First-principles data

r2SCANh run on Al2SiTe (I-42d) finished: ΔEf = -0.22 eV per atom
r2SCAN+U run on MgRu2O6 (P42/mnm) finished: ΔEf = -1.42 eV per atom
r2SCAN run on AgTa2Te4 (C2/m) finished: ΔEf = -0.32 eV per atom
r2SCAN+rVV10 run on Ba3Zn3(TeO6)(PO4)2 (P321) finished: ΔEf = -2.48 eV per atom
r2SCAN run on ZrBeAsP (Cc) finished: ΔEf = -0.62 eV per atom
HSE06 run on Cd5OS4 (I-4m2) finished: ΔEf = -0.79 eV per atom
r2SCAN+rVV10 run on BaHgO2 (R-3m) finished: ΔEf = -1.79 eV per atom
r2SCAN+rVV10 run on Fe(CH6N4S)2(SCN)2 (P-1) finished: ΔEf = -0.06 eV per atom
r2SCAN run on Sc2Cd3Si (Pmc2_1) finished: ΔEf = -0.29 eV per atom
r2SCAN run on Ti4C3 (C2/m) finished: ΔEf = -0.83 eV per atom
HSE06 run on ilmenite-type MgSiO3 finished: ΔEf = -2.83 eV per atom [measured: formation enthalpy -1486.6 kJ/mol (ilmenite, 298 K)]
r2SCAN run on Hf2TiN (P63/mmc) finished: ΔEf = -0.94 eV per atom
HSE06 run on Nowotny–Juza LiMgAs finished: ΔEf = -0.85 eV per atom
r2SCAN run on ScMnPt6 (Fm-3m) finished: ΔEf = -0.79 eV per atom
r2SCAN+rVV10 run on CsCu2TaSe4 (Ama2) finished: ΔEf = -0.89 eV per atom
PBEsol run on InHf3N2 (P6_3/mmc) finished: ΔEf = -1.36 eV per atom
r2SCAN run on Hf4MoIr3 (I4/mmm) finished: ΔEf = -0.87 eV per atom
r2SCAN+rVV10 run on KMgSb (P4/nmm) finished: ΔEf = -0.74 eV per atom
HSE06 run on MgBeTe2 (I-42d) finished: ΔEf = -0.73 eV per atom
r2SCAN run on HfPtSi (Pnma) finished: ΔEf = -1.16 eV per atom
rev-vdW-DF2 run on Sr2IrZnH (R3m) finished: ΔEf = -0.35 eV per atom
r2SCAN run on Co3Pd (P63/mmc) finished: ΔEf = 0.01 eV per atom
r2SCAN+rVV10 run on Sc4Mg (C2/m) finished: ΔEf = 0.01 eV per atom
r2SCAN+rVV10 run on NaCl-type MgSe finished: ΔEf = -1.47 eV per atom [measured: formation enthalpy -272 kJ/mol (NaCl type (B1), 298 K)]